Calculated properties

| Formula | System | Functional | Remark | Result |
|---|---|---|---|---|
| CH$_{3}$CC on N/Ru(0001) at an N precoverage of 3.9 atoms/nm² | supercell area of 1.02 nm² | RPBE//rev-vdW-DF2 | the same calculation in rev-vdW-DF2 missed its lab check on clean surfaces; the search may have missed a lower arrangement of the layer | energy of formation from CH$_{4}$(g) and H$_{2}$(g) 3.89 eV; change in E$_{ads}$ with respect to the pristine surface (positive = less strongly bound) 0.65 eV |
| cyclo[CCCCH(O)CHCH] adsorbed on Mo(321) | - | optB88-vdW//rev-vdW-DF2 | the same calculation in rev-vdW-DF2 missed its lab check | formation energy relative to H$_{2}$O(g), CH$_{4}$(g) and H$_{2}$(g) 5.17 eV |